With r2SCAN+rVV10, we obtain for caesium azide (CsN3) (P4/mmm) a computed band gap of 4.06 eV.
Calculations on RbMnAs (P4/nmm) with HSE06 yield a computed band gap of 1.55 eV.
Calculations on Li3LaAs2 (P-3m1) with r2SCAN yield a computed band gap of 0.81 eV.
Calculations on Na2TeBr6 (P-31m) with HSEsol yield a computed band gap of 3.27 eV.
Calculations on Tl2HgTiSe4 (I-42m) with r2SCAN+rVV10 yield a computed band gap of 1.41 eV.
Calculations on Li2YScO4 (P2/c) with HSE06 yield a computed band gap of 5.82 eV.
Calculations on wurtzite MgTe (P63mc) with HSE06 yield a computed band gap of 3.38 eV. In experiments on it, the band gap is 3.49 eV (β, wurtzite, direct).
Calculations on ferrous chromate (FeCrO4) (I41md) with r2SCAN+U yield a computed band gap of 0.00 eV.
Calculations on Na2NiO2 (Cmc21) with HSE06 yield a computed band gap of 3.87 eV.
With HSE06, we obtain for cubic perovskite CsVF3 a computed band gap of 4.89 eV.
Calculations on NaCa2Al6 (P-3m1) with r2SCAN yield a computed band gap of 0.00 eV.
Calculations on LiInSn2 (P212121) with r2SCAN yield a computed band gap of 0.50 eV.
With HSE06, we obtain for LiSc2BCl2 (P-3m1) a computed band gap of 0.57 eV.
With HSE06, we obtain for Th3Bi4 (I-43d) a computed band gap of 0.28 eV.
Calculations on RbK5O3 (I-4m2) with r2SCAN yield a computed band gap of 0.90 eV.
Calculations on CsLi3Cd2Se4 (I-4m2) with HSE06 yield a computed band gap of 2.66 eV.
With r2SCAN+U+rVV10, we obtain for SrMnBr4 (P2/m) a computed band gap of 3.87 eV.
Calculations on vanadia (V2O5) (C2/m) with DD-r2SCANH yield a computed band gap of 4.18 eV. When V2O5 (Pmmn) is measured, the band gap is 2.17 eV.
With r2SCAN+rVV10, we obtain for Ba3Zr3O6N2 (C2/m) a computed band gap of 2.57 eV.
With HSE06, we obtain for NaPS2 (R-3m) a computed band gap of 1.36 eV.
With r2SCAN, we obtain for NaInF4 (I41/amd) a computed band gap of 4.51 eV.
With HSE06, we obtain for SrAg2SiS4 (I-42m) a computed band gap of 1.75 eV. Measurements on it find a band gap of 2.08 eV (tetragonal).
With r2SCAN+U, we obtain for Ba4Fe3O8 (I4/mmm) a computed band gap of 0.93 eV.
With HSE06, we obtain for calcium dichloride (CaCl2) (Fm-3m) a computed band gap of 6.29 eV. When CaCl2 (Pnnm) is measured, the band gap is 10.5 eV (single crystal, XPS and quantum yield).